DFT results

| Crystal | Symmetry | Case | Method | Remark | Highest zone-center phonon frequency [cm⁻¹] |
|---|---|---|---|---|---|
| ordered Cd₀.₅Zn₀.₅S₀.₅Se₀.₅ | P3m1, #156 | (0001) in-plane biaxial strain of -1% | DFT-PBE | without LO-TO splitting | 266 |